Task: estimate the HSE06 on r2SCAN+rVV10 geometries result for monoclinic (P21/c) ZrO2 with Ba on 3.12% of the cation sites and compensating vacancies on 1.56% of the O sites (clamped to the polar phase's (001) plane at 0% biaxial strain, in its own lowest orientation, one quasi-random Zr31BaO63 cell) (remark: not checked against measurements).
Answer: calculated band gap (counting any defect levels) 5.3 eV

Q: What does optB86b-vdW give for a bilayer of GaSe-type Ga2SSe (Se-Ga-Ga-S from the bottom) on H-MoTe2 in AbA BccB stacking (stacking written from the bottom layer up, anion sites capitalized, lattice mismatch fully accommodated by strain) (remark: not checked against measurements)?
A: The calculated band gap is 1.0 eV.

Q: What does r2SCAN+rVV10 give for antipolar orthorhombic (Pbca) ZrO2 with Ge on 6.25% of the cation sites (clamped to the polar phase's (001) plane at 0% biaxial strain, in its own lowest orientation, one quasi-random Zr30Ge2O64 cell) (remark: not checked against measurements)?
A: The calculated band gap (counting any defect levels) is 3.8 eV.

Q: What does HSE06 on r2SCAN+rVV10 geometries give for zincblende AlN with 33.3% Sc cation substitution (zero pressure, one Al32Sc16N48 SQS) (remark: this method missed its lab check)?
A: The calculated band gap (counting any defect levels) is 4.1 eV.

Task: estimate the HSE06 on r2SCAN+rVV10 geometries result for antipolar o-Hf0.5Zr0.5O2 (Pbca) with 9.38% anion-site N doping compensated by V_O on 4.69% of O sites (zero pressure, one Hf16Zr16O55N6 SQS) (remark: not checked against measurements).
Answer: calculated band gap (counting any defect levels) 4.5 eV

Q: What does LDA give for antipolar orthorhombic (Pbca) HfO2 with Sc on 18.8% of the cation sites and compensating vacancies on 4.69% of the O sites (stress-free, one quasi-random Hf26Sc6O61 cell) (remark: not checked against measurements)?
A: The calculated band gap (counting any defect levels) is 3.8 eV.

Task: estimate the r2SCAN result for vacancy-compensated Cd-doped HfO2 in the antipolar Pbca structure, 9.38% Cd on cation sites, 4.69% V_O on O sites (zero pressure, one Hf29Cd3O61 SQS) (remark: not checked against measurements).
Answer: calculated band gap (counting any defect levels) 3.6 eV

Q: What does HSE06 on r2SCAN+rVV10 geometries give for polar orthorhombic (Pca21) Hf0.5Zr0.5O2 with Sc on 6.25% of the cation sites and compensating vacancies on 1.56% of the O sites ((111) film at +1% biaxial strain, one quasi-random Hf15Zr15Sc2O63 cell) (remark: not checked against measurements)?
A: The calculated band gap (counting any defect levels) is 5.0 eV.

Task: estimate the LDA result for rutile TiO2 with 1 Hf for Ti in 8 formula units ((101) film clamped to the lattice of MoO2, space group P1) (remark: not checked against measurements; for one orientation of the dopants).
Answer: calculated band gap 2.1 eV

Q: What does HSE06 on r2SCAN+rVV10 geometries give for tetragonal (P42/nmc) Hf0.5Zr0.5O2 (clamped to the polar phase's (101) plane at -3% biaxial strain, in its own lowest orientation, one quasi-random Hf16Zr16O64 cell) (remark: not checked against measurements)?
A: The calculated band gap is 6.0 eV.

Q: What does DD-PBE0 on r2SCAN+rVV10 geometries give for Y-doped rutile TiO2 with 2 Y replacing Ti and 1 O vacancy per 8 formula units (most stable of the arrangements considered, (110) epilayer, +2% equibiaxial strain, symmetry Imm2) (remark: not checked against measurements; for one orientation of the dopants)?
A: The calculated band gap is 4.0 eV.

Q: What does HSE06 on r2SCAN+rVV10 geometries give for polar orthorhombic (Pca21) Hf0.5Zr0.5O2 with Al on 6.25% of the cation sites and compensating vacancies on 1.56% of the O sites (Hf15Zr15Al2O63 SQS supercell, one configuration, matched to the polar phase's (111) plane at +2% biaxial strain, own lowest-energy orientation) (remark: not checked against measurements)?
A: The calculated band gap (counting any defect levels) is 5.1 eV.

Q: What does HSE06 on r2SCAN+rVV10 geometries give for polar orthorhombic (Pca21) Hf0.5Zr0.5O2 with La on 6.25% of the cation sites and compensating vacancies on 1.56% of the O sites ((111) epitaxial film, biaxial strain of 0%, alloy modelled by one Hf15Zr15La2O63 SQS, spatially uniform switching via a tetragonal structure) (remark: the tetragonal structure is distorted)?
A: The calculated band gap (at the transition state) is 5.6 eV.

Task: estimate the r2SCAN result for monoclinic HfO2, space group P21/c, doped with erbium (6.25% of cation sites) and containing 1.56% compensating oxygen vacancies (Hf30Er2O63 SQS supercell, one configuration, matched to the polar phase's (001) plane at 0% biaxial strain, own lowest-energy orientation) (remark: not checked against measurements; 4f levels left out).
Answer: calculated band gap (counting any defect levels) 4.3 eV

Q: What does HSE06 on r2SCAN+rVV10 geometries give for vacancy-compensated antipolar Pbca-Hf0.5Zr0.5O2 (6.25 cation% Gd, 3.12 cation% Ce, 1.56% of O sites vacant) (zero pressure, one Zr15Hf14Gd2CeO63 SQS) (remark: not checked against measurements; 4f levels left out)?
A: The calculated band gap (counting any defect levels) is 3.6 eV.

Task: estimate the HSE06 on r2SCAN+rVV10 geometries result for Ruddlesden-Popper Sr3Ti2O7 with 2 Ti replaced by Hf per 2 formula units (lowest arrangement found, stress-free, space group Cc) (remark: not checked against measurements).
Answer: calculated band gap 3.7 eV

Q: What does PBEsol give for the nonpolar orthorhombic Pbcn polymorph of HfO2 at an Ce cation fraction of 6.25% (Hf30Ce2O64 SQS supercell, one configuration, matched to the polar phase's (001) plane at +2% biaxial strain, own lowest-energy orientation) (remark: not checked against measurements)?
A: The calculated band gap (counting any defect levels) is 1.9 eV.

Task: estimate the HSE06 on r2SCAN+rVV10 geometries result for silicon-doped HfO2 in the polar Pca2_1 phase, Si on 6.25% of cation sites ((001)-oriented film at -3% biaxial strain, single Hf30Si2O64 special quasirandom structure, lowest unconstrained polarization-switching path found for 32 formula units).
Answer: calculated band gap (at the transition state) 6.0 eV

Task: estimate the r2SCAN result for zinc blende GaN with Sc on 45.8% of the cation sites (stress-free, one quasi-random Ga26Sc22N48 cell) (remark: the same calculation in HSE06 missed its lab check).
Answer: calculated band gap (counting any defect levels) 3.1 eV

Task: estimate the HSE06 on r2SCAN+rVV10 geometries result for polar orthorhombic (Pca21) Hf0.5Zr0.5O2 with Y on 6.25% of the cation sites and compensating vacancies on 1.56% of the O sites (Hf15Zr15Y2O63 SQS supercell, one configuration, matched to the polar phase's (111) plane at -1% biaxial strain, own lowest-energy orientation) (remark: not checked against measurements).
Answer: calculated band gap (counting any defect levels) 4.9 eV

Task: estimate the HSE06 on r2SCAN+rVV10 geometries result for rs-AlN with 8.33 cation% Cr (zero pressure, one Al44Cr4N48 SQS) (remark: this method missed its lab check; an electronic state is unsure).
Answer: calculated band gap (counting any defect levels) 3.9 eV

Q: What does r2SCAN+rVV10 give for a parallel bilayer of WSe2 in AbA BcB stacking (at -1% biaxial strain, sites lettered from the bottom, anions in capitals) (remark: not checked against measurements)?
A: The calculated band gap is 1.6 eV.

Q: What does HSE06 on r2SCAN+rVV10 geometries give for Pca2_1 ZrO2:Si (6.25% of cation sites) with the dopants placed in successive adjacent cation planes perpendicular to the polar phase's c axis (relaxed lattice, Zr30Si2O64 simulation cell) (remark: not checked against measurements)?
A: The calculated band gap (counting any defect levels) is 5.2 eV.

Task: estimate the HSE06 on r2SCAN+rVV10 geometries result for tin-doped ZrO2 in the polar Pca2_1 phase, Sn on 25% of cation sites (zero stress, single Zr24Sn8O64 SQS cell, homogeneous polarization switching with polar and spacer layers interchanged).
Answer: calculated band gap (at the transition state) 5.4 eV